First-principles data

## reactant complex of the gas-phase reaction RuCp2 + Si(OH)4 → Ru(OSi(OH)3)Cp + CpH, singlet; second reactant: a molecular model of a silanol, in a model with no Si-H; surface modeled: silica
ωB97M-V//ωB97X-D3(BJ) results
remark: not checked against measurements
298 K enthalpy referenced to the isolated reactants: -33.9 kJ mol⁻¹

## pre-reaction complex of the gas-phase addition MoO2Br2 + NH3 → Mo(NH2O)(OH)Br2, singlet
r2SCAN-D4//ωB97X-D3(BJ) results
remark: not checked against measurements
298 K enthalpy referenced to the isolated reactants: -63.7 kJ mol⁻¹

## product complex of the gas-phase reaction Mo(N(CH3)2)4 + SiH3NHSiH3 → Mo(N(SiH3)2)(N(CH3)2)3 + HN(CH3)2, singlet; second reactant: a molecular model of an imide bridge; surface modeled: silicon nitride
r2SCAN-D4//ωB97X-D3(BJ) results
remark: not checked against measurements
298 K enthalpy referenced to the isolated reactants: -21.5 kJ mol⁻¹

## reactant complex of the gas-phase reaction Hf(N(CH3)2)4 + Si(OH)(NH2)3 → Hf(OSi(NH2)3)(N(CH3)2)3 + HN(CH3)2, singlet; second reactant: a molecular model of a silanol on nitride; surface modeled: silicon nitride
PW6B95-D3(BJ)//ωB97X-D3(BJ) results
remark: not checked against measurements
298 K enthalpy referenced to the isolated reactants: -60.4 kJ mol⁻¹

## pre-reaction complex of the gas-phase ligand exchange NbBr5 + Al(CH3)3 → Nb(CH3)Br4 + Al(CH3)2Br, singlet
PBE0-D3(BJ)//ωB97X-D3(BJ) results
remark: not checked against measurements
298 K enthalpy referenced to the isolated reactants: -30.5 kJ mol⁻¹

## PtCl2(CO)2···CH3 pre-reaction complex for gas-phase abstraction leading to PtCl(CO)2 + CH3Cl, doublet
PW6B95-D3(BJ)//ωB97X-D3(BJ) results
remark: not checked against measurements; strong spin-orbit coupling is left out
298 K enthalpy referenced to the isolated reactants: -19.7 kJ mol⁻¹

## reactant complex of the gas-phase insertion Ni(tmeda)Cl2 + SiH2 → Ni(SiH2Cl)(tmeda)Cl, triplet; tmeda: tetramethylethylenediamine
ωB97M-V//ωB97X-D3(BJ) results
remark: not checked against measurements
298 K enthalpy referenced to the isolated reactants: -114.2 kJ mol⁻¹

## MoCl5···Si(OH)(OSiH3)3 reactant complex on the gas-phase pathway to Mo(OH)Cl4 + SiCl(OSiH3)3, doublet; second reactant: a molecular model of a lone silanol; surface modeled: silica
ωB97M-V//ωB97X-D3(BJ) results
remark: not checked against measurements
298 K enthalpy referenced to the isolated reactants: -72.0 kJ mol⁻¹

## reactant complex of the gas-phase ligand exchange Ru(C2H5)Cp(CO)2 + Al(CH3)3 → Ru(CH3)Cp(CO)2 + Al(C2H5)(CH3)2, singlet
ωB97M-V//ωB97X-D3(BJ) results
remark: not checked against measurements
298 K enthalpy referenced to the isolated reactants: -21.9 kJ mol⁻¹

## intermediate of the gas-phase silylation Ir(acac)(cod) + SiH4 → Ir(SiH3)(cod) + Hacac, singlet, whose only reacting bonds are the old Ir-O and the new Ir-Si; Hacac: acetylacetone (enol), acac: acetylacetonate, cod: 1,5-cyclooctadiene
PBE0-D3(BJ)//ωB97X-D3(BJ) results
remark: not checked against measurements
298 K enthalpy referenced to the isolated reactants: -31.9 kJ mol⁻¹

## reactant complex of the gas-phase ligand exchange Al(CH3CH(CH3)O)(CH3)2 + AlH3 → AlH(CH3CH(CH3)O)(CH3) + AlH2(CH3), singlet
PBE0-D3(BJ)//ωB97X-D3(BJ) results
remark: not checked against measurements
298 K enthalpy referenced to the isolated reactants: -195.6 kJ mol⁻¹

## product complex of the gas-phase ligand exchange SiH3N(CH3)2 + Al(C2H5)3 → SiH2(CH2CH3)(N(CH3)2) + AlH(C2H5)2, singlet
r2SCAN-D4//ωB97X-D3(BJ) results
remark: not checked against measurements
298 K enthalpy referenced to the isolated reactants: -112.5 kJ mol⁻¹

## intermediate of the gas-phase ligand exchange TiCpCl3 + Al(CH3)3 → Ti(CH3)CpCl2 + Al(CH3)2Cl, singlet, with both the old and the new bonds
PBE0-D3(BJ)//ωB97X-D3(BJ) results
remark: not checked against measurements
298 K enthalpy referenced to the isolated reactants: -6.2 kJ mol⁻¹

## intermediate of the gas-phase ligand exchange Al(CH3CH(CH3)O)(CH3)2 + AlCl3 → Al(CH3CH(CH3)O)(CH3)Cl + Al(CH3)Cl2, singlet, with both the old and the new bonds
PBE0-D3(BJ)//ωB97X-D3(BJ) results
remark: not checked against measurements
298 K enthalpy referenced to the isolated reactants: -124.0 kJ mol⁻¹

## entrance-channel complex of the gas-phase SiHCl3 + HN(CH3)2 → SiCl3N(CH3)2 + H2 protolysis, singlet
ωB97M-V//ωB97X-D3(BJ) results
remark: not checked against measurements
298 K enthalpy referenced to the isolated reactants: -30.3 kJ mol⁻¹

## reactant complex of the gas-phase reaction Si(CH3)3(N(CH3)2) + Si(OH)(CH3)(OSiH3)2 → Si(CH3)(OSiH3)2(OSi(CH3)3) + HN(CH3)2, singlet; second reactant: a molecular model of a silanol beside a methyl; surface modeled: a low-k organosilicate
PW6B95-D3(BJ)//ωB97X-D3(BJ) results
remark: not checked against measurements
298 K enthalpy referenced to the isolated reactants: -44.7 kJ mol⁻¹

## product complex of the gas-phase reaction MoCl5 + Si(OH)(NH2)3 → Mo(OSi(NH2)3)Cl4 + HCl, doublet; second reactant: a molecular model of a silanol on nitride; surface modeled: silicon nitride
PBE0-D3(BJ)//ωB97X-D3(BJ) results
remark: not checked against measurements
298 K enthalpy referenced to the isolated reactants: -113.7 kJ mol⁻¹

## intermediate complex in the gas-phase addition reaction of MoO2Cl2 with HCHO giving Mo(HCOO)(OH)Cl2, singlet, whose only reacting bonds are the old H-C and the new C-O
r2SCAN-D4//ωB97X-D3(BJ) results
remark: not checked against measurements
298 K enthalpy referenced to the isolated reactants: -14.0 kJ mol⁻¹

## gas-phase adduct of TiF4 with SiH3N(CH3)2 preceding ligand exchange to Ti(N(CH3)2)F3 and SiH3F, singlet
ωB97M-V//ωB97X-D3(BJ) results
remark: not checked against measurements
298 K enthalpy referenced to the isolated reactants: -67.7 kJ mol⁻¹

## the product complex of the gas-phase ligand exchange WO2Cl2 + AlI3 → WO2ClI + AlClI2, singlet
r2SCAN-D4//ωB97X-D3(BJ) results
remark: not checked against measurements
298 K enthalpy referenced to the isolated reactants: -112.4 kJ mol⁻¹

## post-reaction complex of the ligand exchange AlH(CH3)2 + Al(C2H5)3 → Al(C2H5)(CH3)2 + AlH(C2H5)2 in the gas phase, singlet
PBE0-D3(BJ)//ωB97X-D3(BJ) results
remark: not checked against measurements
298 K enthalpy referenced to the isolated reactants: -127.0 kJ mol⁻¹

## the reactant complex of the gas-phase reaction Si(CH3)3(NHSi(CH3)3) + SiF(OH)(OSiH3)2 → Si(CH3)3(OSiF(OSiH3)2) + Si(CH3)3(NH2), singlet; second reactant: a molecular model of a silanol beside a fluoride; surface modeled: silica
r2SCAN-D4//ωB97X-D3(BJ) results
remark: not checked against measurements
298 K enthalpy referenced to the isolated reactants: -44.2 kJ mol⁻¹

## reactant complex of the gas-phase reaction Ru(C6H6)(chd) + Si(O)(OSiH3)3 → Ru(cyclo[CH2CHCHCHCHCH])(C6H6) + Si(OH)(OSiH3)3, doublet; second reactant: a molecular model of a non-bridging oxygen, which is an Si-O radical; surface modeled: silica; chd: 1,3-cyclohexadiene
PW6B95-D3(BJ)//ωB97X-D3(BJ) results
remark: not checked against measurements
298 K enthalpy referenced to the isolated reactants: -202.3 kJ mol⁻¹

## reactant complex of the gas-phase reaction MoH2Cp2 + SiH3OSiOSiH3 → MoH(SiH(OSiH3)2)Cp2, singlet; second reactant: a molecular model of a twofold Si, which is a silylene; surface modeled: silica
PBE0-D3(BJ)//ωB97X-D3(BJ) results
remark: not checked against measurements
298 K enthalpy referenced to the isolated reactants: -50.7 kJ mol⁻¹

## the reactant complex of the gas-phase oxidative addition Ni(PF3)3 + HI → NiHI(PF3)3, singlet
ωB97M-V//ωB97X-D3(BJ) (ωB97X-V for some structures) results
remark: not checked against measurements
298 K enthalpy referenced to the isolated reactants: -58.9 kJ mol⁻¹

## reactant complex of the gas-phase reaction Si(CH3)3(N(CH3)2) + cyclo[OSiH2OSiH2OSiH2] → Si(CH3)3(OSiH2OSiH2OSiH2N(CH3)2), singlet; second reactant: a molecular model of a siloxane ring of three Si; surface modeled: silica
PW6B95-D3(BJ)//ωB97X-D3(BJ) results
remark: not checked against measurements
298 K enthalpy referenced to the isolated reactants: -24.6 kJ mol⁻¹

## ligand-transfer intermediate in the gas-phase reaction Rh(CH2CHCH2)3 + BCl3 → Rh(CH2CHCH2)2Cl + BCl2CH2CHCH2, singlet, with both the old and the new bonds
PBE0-D3(BJ)//ωB97X-D3(BJ) results
remark: not checked against measurements
298 K enthalpy referenced to the isolated reactants: -95.7 kJ mol⁻¹

## reactant complex of the gas-phase abstraction Ir(EtCp)(cod) + H → Ir(cyclo[C(CH2CH2)CHCHCHCH])(cod) + H2, doublet; cod: 1,5-cyclooctadiene
PBE0-D3(BJ)//ωB97X-D3(BJ) results
remark: not checked against measurements
298 K enthalpy referenced to the isolated reactants: -1.0 kJ mol⁻¹

## reactant complex of the gas-phase ligand exchange MoO2I2 + SiH3N(CH3)2 → MoO2(N(CH3)2)I + SiH3I, singlet
PBE0-D3(BJ)//ωB97X-D3(BJ) results
remark: not checked against measurements
298 K enthalpy referenced to the isolated reactants: -44.9 kJ mol⁻¹

## product complex of the gas-phase reaction Al(CH3CH(CH3)O)(CH3)2 + SiF(OSiH3)3 → Al(CH3)2F + Si(OSiH3)3(OCH(CH3)2), singlet; second reactant: a molecular model of a fluoride; surface modeled: silica
ωB97M-V//ωB97X-D3(BJ) results
remark: not checked against measurements
298 K enthalpy referenced to the isolated reactants: -133.9 kJ mol⁻¹

## pre-reactive complex in the gas-phase insertion reaction of WOCl4 with SiF2 to give WO(SiClF2)Cl3, singlet
ωB97M-V//ωB97X-D3(BJ) results
remark: not checked against measurements
298 K enthalpy referenced to the isolated reactants: -33.9 kJ mol⁻¹

## product complex of the gas-phase ligand exchange MoCl4 + Al(N(CH3)2)3 → Mo(N(CH3)2)Cl3 + Al(N(CH3)2)2Cl, triplet
ωB97M-V//ωB97X-D3(BJ) results
remark: not checked against measurements
298 K enthalpy referenced to the isolated reactants: -228.7 kJ mol⁻¹